HSE06@PBE run on W3MoS2Se6 [Pm] finished: calculated band gap Eg = 1.23 eV
PW91 run on wurtzite CdTe [P63mc] finished: G_Hill = 13.50 GPa, E_VRH = 36.01 GPa, C11 = 55.33 GPa, C12 = 29.28 GPa, C13 = 22.99 GPa [experimental value: CdTe (F-43m): shear modulus = 13.9 GPa (polycrystal), Young's modulus = 36.5 GPa]